Computed values

r2SCAN predicts that the (100) surface of Nd2NiRu [P21/m] (no spin) has a surface energy of 0.77 J m-2.